Q: What does DFT-LDA give for CaNiAlSi2 [I-4m2]?
A: The DOS within ~0.2 eV of E$_{F}$ is 0.248 states/eV per atom.

Task: estimate the GGA-PBEsol result for Al2 Cu1 Ni1 Pt2 [R3m] (+2.25% shear strain between [1-100] and [11-20]).
Answer: DOS within ~0.2 eV of E$_{F}$ 0.518 states/eV per atom, energy relative to the unstrained structure 0.052 meV atom⁻¹ and τ$_{shear}$ 0.038 GPa

Task: estimate the GGA-PBEsol result for CuAlGe [F-43m].
Answer: DOS within ~0.2 eV of E$_{F}$ 0.210 states/eV per atom, average v$_{F}$ 7.543 10⁵ m/s, polycrystalline shear modulus in the Voigt-Reuss-Hill approximation 11.40 GPa, VRH Young's modulus 32.83 GPa, C$_{11}$ 100.5 GPa and C$_{12}$ 87.78 GPa

Q: What does HSE give for Ca1 Pt5 [P6/mmm] (on the lattice of CePt5)?
A: The DOS within ~0.2 eV of E$_{F}$ is 0.435 states/eV per atom.

Task: estimate the HSE result for MgScIrPt [F-43m] (remark: doubtful).
Answer: DOS within ~0.2 eV of E$_{F}$ 0.211 states/eV per atom

Task: estimate the GGA-PBEsol result for C1 In1 Lu1 Ti2 [P4/mmm].
Answer: DOS within ~0.2 eV of E$_{F}$ 0.718 states/eV per atom, polycrystalline shear modulus in the Voigt-Reuss-Hill approximation 94.23 GPa, VRH Young's modulus 228.2 GPa, C$_{11}$ 284.0 GPa, C$_{12}$ 82.36 GPa and C$_{13}$ 43.41 GPa

Task: estimate the optB86b-vdW result for B1 cadmium(II) selenide (+1% biaxial strain in the (001) plane).
Answer: DOS within ~0.2 eV of E$_{F}$ 0.330 states/eV per atom, average v$_{F}$ 3.925 10⁵ m/s, energy relative to the unstrained structure 1.471 meV atom⁻¹ and mean in-plane stress (negative in compression) 1.221 GPa

Task: estimate the r²SCAN result for MoTa2W3 [Cmm2].
Answer: DOS within ~0.2 eV of E$_{F}$ 0.514 states/eV per atom, direction-averaged ω$_{p}$ 6.304 eV and direction-averaged ρλ 9.876 10⁻¹⁶ Ω m²